Simulation summary

Task: estimate the r2SCAN + one-dimensional multiphonon theory with HSE06 coupling result for a substitutional Cd impurity at the Zr site (Cd_Zr) in baddeleyite (ZrO2) (overall spin moment 1 μB when the defect charge is -1, 0 μB when it is -2) (remark: one charge is never the lowest (negative U); the host also self-traps holes; from an extrapolated curve; near or past the s-wave limit, so it only shows fast capture; such values missed their lab check badly, and real capture can be far faster).
Answer: direct multiphonon hole capture cross-section at 300 K, charge state -2 4.1e-14 cm²

Q: What does r2SCAN + one-dimensional multiphonon theory with HSE06 coupling give for a pair made of a substitutional Ti impurity at the Hf site and a substitutional F impurity at the O site (Ti_Hf–F_O) in monoclinic HfO2 (P21/c) (O site with Hf coordination number 3 and average bond distance 2.08 Å, supercell moment 1 μB for charge 0, 2 μB for charge -1) (remark: from an extrapolated curve; such values missed their lab check badly, and real capture can be far faster)?
A: The direct multiphonon electron capture cross-section at 300 K, charge state 0 is 1.2e-14 cm².

Q: What does HISS + one-dimensional multiphonon theory with HSE06 coupling give for a pair made of a N vacancy and a substitutional Hf impurity at the Si site (V_N–Hf_Si) in β-Si3N4 (3-fold Si-coordinated N site, mean distance 1.73 Å, total magnetic moment 0 μB for q = -1 and 1 μB for q = -2, metastable configuration for q = -2) (remark: other routes probably dominate; such values missed their lab check badly, and real capture can be far faster)?
A: The direct multiphonon electron capture cross-section at 300 K, charge state -1 is 1.4e-21 cm².

Q: What does HSE06 + one-dimensional multiphonon theory give for a substitutional Tc impurity at the Ti site (Tc_Ti) in rutile TiO2 (overall spin moment 1 μB when the defect charge is +2, 2 μB when it is +1) (remark: depends on the cell's size; the host also self-traps holes; depends on where the coupling is taken; such values missed their lab check badly, and real capture can be far faster)?
A: The direct multiphonon hole capture cross-section at 300 K, charge state +1 is 4.9e-16 cm², the direct multiphonon hole capture cross-section at 150 K, charge state +1 is 4.2e-16 cm², the direct multiphonon hole capture cross-section at 450 K, charge state +1 is 5.9e-16 cm², the C_p (300 K, direct multiphonon capture, defect charge q = +1 before capture) is 3.5e-09 cm³/s and the thermal activation energy of σ_p near 300 K, hole capture by the defect in charge state +1 is 0.01 eV.

Q: What does DD-r2SCAN + one-dimensional multiphonon theory with HSE06 coupling give for a substitutional Re impurity at the Zn site (Re_Zn) in B4 ZnO (overall spin moment 1 μB when the defect charge is +4, 2 μB when it is +3) (remark: an unsure charge correction; the carrier changes its orbital on the way; from an extrapolated curve; other routes probably dominate; such values missed their lab check badly, and real capture can be far faster)?
A: The direct multiphonon electron capture cross-section at 300 K, charge state +4 is 2.2e-24 cm².

Q: What does DD-r2SCAN + one-dimensional multiphonon theory with HSE06 coupling give for a substitutional Mo impurity at the Al site (Mo_Al) in wurtzite AlN (P63mc) (overall spin moment 4 μB when the defect charge is -1, 5 μB when it is -2) (remark: such values missed their lab check badly, and real capture can be far faster)?
A: The direct multiphonon electron capture cross-section at 300 K, charge state -1 is 2.8e-17 cm².

Task: estimate the r2SCAN + one-dimensional multiphonon theory with HSE06 coupling result for a pair made of a Si vacancy and a substitutional B impurity at the C site (V_Si–B_C) in 4H-SiC (Si on h and C on k, m = 1 μB at charge +2, m = 0 μB at charge +1, q = +1 in a metastable configuration) (remark: it has rearranged away from the named sites; a lower state was found; one charge is never the lowest (negative U); the same atoms are lower as another defect; other routes probably dominate; such values missed their lab check badly, and real capture can be far faster).
Answer: direct multiphonon hole capture cross-section at 300 K, charge state +1 4.2e-21 cm²

Task: estimate the HSE06 + one-dimensional multiphonon theory result for Fe on Al's site in rhombohedral LaAlO3 (R-3c) (net spin 4 μB at charge +1 and 5 μB at charge 0) (remark: the carrier changes its orbital on the way; from an extrapolated curve; such values missed their lab check badly, and real capture can be far faster).
Answer: direct multiphonon hole capture cross-section at 300 K, charge state 0 2e-15 cm², direct multiphonon hole capture cross-section at 150 K, charge state 0 3.2e-15 cm², direct multiphonon hole capture cross-section at 450 K, charge state 0 1.5e-15 cm², C_p (300 K, direct multiphonon capture, defect charge q = 0 before capture) 1.5e-08 cm³/s and thermal activation energy of σ_p near 300 K, hole capture by the defect in charge state 0 -0.02 eV

Q: What does HISS + one-dimensional multiphonon theory with HSE06 coupling give for a pair made of a substitutional F impurity at the N site and a substitutional Be impurity at the Ga site (F_N–Be_Ga) in wurtzite GaN (overall spin moment 1 μB when the defect charge is 0, 0 μB when it is -1) (remark: one charge is never the lowest (negative U); such values missed their lab check badly, and real capture can be far faster)?
A: The direct multiphonon electron capture cross-section at 300 K, charge state 0 is 1.5e-13 cm².

Q: What does r2SCAN + one-dimensional multiphonon theory with HSE06 coupling give for a substitutional Ni impurity at the La site (Ni_La) in hexagonal La2O3 (P-3m1) (net magnetization 2 μB (q = -1), 1 μB (q = -2), metastable geometry for q = -2) (remark: it has rearranged away from the named sites; one vibration describes it poorly; the carrier changes its orbital on the way; the host also self-traps holes; other routes probably dominate; such values missed their lab check badly, and real capture can be far faster)?
A: The direct multiphonon hole capture cross-section at 300 K, charge state -2 is 1.9e-22 cm².

Task: estimate the HSE06 + one-dimensional multiphonon theory result for interstitial H (H_i) in BN (F-43m) (net magnetization 1 μB (q = 0), 0 μB (q = -1), metastable geometry for q = 0) (remark: depends on where the coupling is taken; such values missed their lab check badly, and real capture can be far faster).
Answer: direct multiphonon electron capture cross-section at 300 K, charge state 0 6.9e-16 cm², direct multiphonon electron capture cross-section at 150 K, charge state 0 9.5e-16 cm², direct multiphonon electron capture cross-section at 450 K, charge state 0 6.3e-16 cm², direct multiphonon rate coefficient for electron capture at T = 300 K into the defect with initial charge q = 0 1.3e-08 cm³/s and activation energy of the electron capture cross-section near 300 K, charge state 0 -0.01 eV

Task: estimate the HSE06 + one-dimensional multiphonon theory result for a pair made of interstitial Li and a substitutional C impurity at the O site (Li_i–C_O) in alpha-quartz SiO2 (P3221) (net magnetization 2 μB (q = +1), 1 μB (q = 0), metastable geometry for q = +1) (remark: a lower electronic state was found; the pair isn't bound at some charges; depends on where the coupling is taken; such values missed their lab check badly, and real capture can be far faster).
Answer: direct multiphonon hole capture cross-section at 300 K, charge state 0 3.8e-15 cm², direct multiphonon hole capture cross-section at 150 K, charge state 0 4.9e-15 cm², direct multiphonon hole capture cross-section at 450 K, charge state 0 3.4e-15 cm², C_p (300 K, direct multiphonon capture, defect charge q = 0 before capture) 2.1e-08 cm³/s and thermal activation energy of σ_p near 300 K, hole capture by the defect in charge state 0 -0.01 eV

Q: What does r2SCAN + one-dimensional multiphonon theory with HSE06 coupling give for a substitutional Cu impurity at the In site (Cu_In) in zinc-blende InP (overall spin moment 2 μB when the defect charge is 0, 1 μB when it is -1) (remark: from an extrapolated curve; such values missed their lab check badly, and real capture can be far faster)?
A: The direct multiphonon hole capture cross-section at 300 K, charge state -1 is 1.7e-14 cm².

Task: estimate the DD-r2SCAN + one-dimensional multiphonon theory with HSE06 coupling result for Cd on Si's site in diamond cubic Si (Fd-3m) (net spin 2 μB at charge 0 and 1 μB at charge -1) (remark: the spin is unsure; the carrier changes its orbital on the way; from an extrapolated curve; other routes probably dominate; such values missed their lab check badly, and real capture can be far faster).
Answer: direct multiphonon hole capture cross-section at 300 K, charge state -1 1e-18 cm²

Q: What does r2SCAN + one-dimensional multiphonon theory with HSE06 coupling give for a vacancy of O next to interstitial H in HfZrO4 (Pc) (on the O site with 1 Hf + 2 Zr neighbours at a mean 2.11 Å, net spin 1 μB at charge -2 and 0 μB at charge -3) (remark: one charge would lose its carrier to a band; such values missed their lab check badly, and real capture can be far faster)?
A: The direct multiphonon electron capture cross-section at 300 K, charge state -2 is 1.2e-23 cm².

Task: estimate the HSE06 + one-dimensional multiphonon theory result for Ge on Al's site in alpha-Al2O3 (R-3c) (net spin 0 μB at charge +1 and 1 μB at charge 0) (remark: one charge is never the lowest (negative U); from an extrapolated curve; near or past the s-wave limit, so it only shows fast capture; such values missed their lab check badly, and real capture can be far faster).
Answer: direct multiphonon electron capture cross-section at 300 K, charge state +1 1.2e-12 cm², direct multiphonon electron capture cross-section at 150 K, charge state +1 2.5e-12 cm², direct multiphonon electron capture cross-section at 450 K, charge state +1 7.7e-13 cm², direct multiphonon rate coefficient for electron capture at T = 300 K into the defect with initial charge q = +1 2.3e-05 cm³/s and activation energy of the electron capture cross-section near 300 K, charge state +1 -0.03 eV